formula  space group  functional  remark  mean electron mass [m_e]
LaTaN2O  Fmmm  MS1  -  0.36
CsKPtTe$_2$  Imm2  LDA  doubtful  0.45
ordered YAgSe$_{0.25}$S$_{0.75}$Te  Pm  r2SCAN  -  0.63
CaAl2O4  P21/m  LMBJ  doubtful  1.92